First-principles data

When Cl on O's site in amorphous InGaZnO4 (at an O site originally bonded to Ga at 1.83 Å, Ga at 1.85 Å, Zn at 1.96 Å) is calculated with HISS (remark: a learned potential made the glass; not checked against measurements; one site in one model; the ion has left its site, so it's more like an interstitial near a neutral vacancy), the (+/-) thermodynamic transition level below the conduction band edge is -0.57 eV.